Crystal; Space group; Case; Functional; Remark; Result
the aqueous oxidation of the Si-H bond of Si(SiH3)F2-H (a cluster model of silicon) by H2O2; -; 3 further explicit waters, etchant at 1 mol/L, multistep oxidation; LC-ωPBE-D3(BJ)/SMD//B3LYP-D4; this method missed its lab check; "activation free energy at 25 °C (largest rise from the reactants or any earlier minimum) 116.1 kJ mol⁻¹; log10 k (Eyring, per bond, k in s⁻¹, 25 °C, 1 M etchant) -7.5"
aqueous equilibrium [Fe(C2H7NO)(H2O)5]³⁺ ⇌ [Fe(C2H6NO)(H2O)4]²⁺ + H2O + H⁺; -; ligand, in any protonation state: ethanolamine; r2SCAN-D4/SMD//B3LYP-D4 with 12 explicit outer waters; "the same calculation in ωB97M-V/SMD missed its lab check; the method's mean absolute error on like measurements is 2.6 log units"; pKa (25 °C) 0.9
β-trisilicon tetranitride; -; defect pair of B on the Si site and Si on the N site, in its lowest form at each charge; r2SCAN; "the supercell may bias an open shell's anisotropy; not checked against measurements"; "lowest principal value of the elastic dipole tensor for q = +1, EF = E_VBM (positive = expansive) -11.3 eV; intermediate principal double-force moment of the defect (elastic dipole, positive = expansive), charge +1, Fermi level at the top of the valence band 18.3 eV; largest eigenvalue of the defect force-dipole tensor at charge +1, with the Fermi level at the valence band edge (positive when the defect expands the lattice) 22.0 eV"
bromellite (beryllium monoxide); -; P on the O site, neutral, 1 unpaired electron, 1e20 defects/cm³, averaged over directions; r2SCAN + T-matrix and Boltzmann transport; "this method missed its lab check; leaves out scattering by the defect's spin or reorientation; the change in the bonds probably reaches beyond the atoms calculated"; "lattice thermal conductivity κL at 300 K in the mass-only approximation for defect scattering 257 W/m-K; lattice thermal conductivity at 300 K with defect scattering from force-constant changes only 137 W/m-K"
gaseous NbF5(C2H4); -; name: (ethylene)pentafluoroniobium; ωB97M-V without VV10//ωB97X-D3(BJ); -; permanent dipole moment (PDM) 2.38 D
wurtzite AlN; P63mc; As on N's site, charge +2, spin 1, about Cs symmetry, nucleus: As with 4 Al at 2.31 to 2.49 Å, part of the defect and with the most spin; HSE06; -; "arsenic-75 quadrupolar coupling constant CQ -296 MHz; electric field gradient asymmetry parameter 0.03; site spin magnetisation (Voronoi-cell integration) 0.972 electrons; s-orbital spin population in the atom's PAW sphere 0.011 electrons; net p-electron spin within the atom's projector augmented-wave sphere 0.601 electrons; d-projected spin magnetization within the atom's PAW sphere 0.004 electrons"
vacancy-compensated Gd-doped Pca2₁ Hf0.25Zr0.75O2, Gd on 12.5% of cation sites and vacancies on 3.12% of O sites; -; stress-free, one quasi-random Zr21Hf7Gd4O62 cell, single domain, axis 1 the long one and 3 along the polarization as counted from fluorite; HSE06; "not checked against measurements; the polar phase is strongly distorted; a more distorted form of the stress-free polar phase is lower; uncertain, as one strain is very soft; linear only in small strains"; "piezoelectric strain coefficient d31 -4.6 pm/V; piezoelectric strain coefficient d32 -2.7 pm/V; piezoelectric strain coefficient d15 -0.8 pm/V; piezoelectric strain coefficient d24 16.9 pm/V"
elementary step CH3C(CH2)CH3* + * → CH3C(CH2)CH2* + H* on Ru(10-15); -; -; RPBE//rev-vdW-DF2; not checked against measurements; reaction energy with each species adsorbed separately -0.52 eV
t-phase HfO2 (space group P42/nmc) with 3.12 cation% Sc and 3.12 cation% Ta; -; stress-free, one quasi-random Hf30ScTaO64 cell; PBEsol; "not checked against measurements; the cell is held, and may deform if free"; average ion-clamped dielectric constant ε∞ 5.20
fourth transition state in the aqueous cleavage of the Si-N bond of Si(NH2)3-N(CH3)SiH3 (a cluster model of SiCN) by HF with H3O⁺; -; "3 further explicit waters, etchant at 1 mol/L, its parts already together, associative path; at this point: H transfer"; B3LYP-D4/C-PCM; -; "Si–N distance to the leaving group 1.901 Å; absolute value of the imaginary frequency 712 1/cm"
SiH3I···AlH2I product complex formed by gas-phase ligand exchange between SiH2I2 and AlH3; -; singlet; r2SCAN-D4//ωB97X-D3(BJ); not checked against measurements; enthalpy relative to the separated reactants at 298 K -111.9 kJ mol⁻¹
amorphous In-Ga-Zn-O (In:Ga:Zn = 1:1:2); -; "Zn atom (bonded to 4 O; 3.21 Å from the defect) at an O vacancy holding one H (charge -1; as H on metal; the missing O was bonded to 1 Ga and 2 Zn; nearest metals Ga at 1.8 Å, Zn at 2.0 Å, Zn at 2.6 Å, Zn at 3.2 Å and Zn at 3.7 Å)"; r2SCAN; "not checked against measurements; a learned potential made the glass; it may ionize in a larger cell; metals trap two of the electrons, and in HSE06 such forms are almost never as stable as charge +1; includes a lasting rearrangement of the glass; without the cell's charged background, about 0.2 eV higher per unit of positive charge; with the core hole its sign may differ"; "initial-state Zn 1s core-level binding energy shift relative to the Zn average in the defect-free film 0.26 eV; initial-state chemical shift of the Zn 1s XPS binding energy from the same atom's defect-free value 0.01 eV"